ScTaIr2Sb2 (Pmn21)
functional: r²SCAN
highest polar longitudinal frequency: 273 cm-1

lead oxalate (P-1)
functional: r²SCAN and r²SCAN+rVV10
highest polar longitudinal frequency: 1703 cm-1

Dy(OH)2Cl (P21/m)
functional: r²SCAN and r²SCAN+rVV10
highest polar longitudinal frequency: 3730 cm-1

LaMo3(BO3)4 (R32)
functional: r²SCAN+U and HSE06
highest polar longitudinal frequency: 1428 cm-1

Li2GeVO5 (P4/nmm)
functional: r²SCAN+U and HSE06
highest polar longitudinal frequency: 994 cm-1

YInS3 (P21/m)
functional: r²SCAN and r²SCAN+rVV10
highest polar longitudinal frequency: 409 cm-1

Ag3AuTe2 (I4132)
functional: r²SCAN
highest polar longitudinal frequency: 180 cm-1

tribarium tungstate (C2/m)
functional: r²SCAN
highest polar longitudinal frequency: 674 cm-1

Cu2CdSiSe4 (Pmn21)
functional: r²SCAN
highest polar longitudinal frequency: 423 cm-1

blödite-type Na2Cd(SO4)2·4H2O
functional: r²SCAN
highest polar longitudinal frequency: 3515 cm-1

BaZn2F6 (P-31m)
functional: r²SCAN
highest polar longitudinal frequency: 453 cm-1

Ba2LaAg5S6 (C2/m)
functional: r²SCAN
highest polar longitudinal frequency: 326 cm-1

hafnium(IV) iodide (C2/c)
functional: r²SCAN and r²SCAN+rVV10
highest polar longitudinal frequency: 201 cm-1

HfZr2Ni4Sb4 (I-42m)
functional: r²SCAN
highest polar longitudinal frequency: 255 cm-1

Ca2ZnBi2 (Cmc21)
functional: r²SCAN and r²SCAN+rVV10
highest polar longitudinal frequency: 235 cm-1

gamma-palladium dichloride
functional: r²SCAN and r²SCAN+rVV10
highest polar longitudinal frequency: 346 cm-1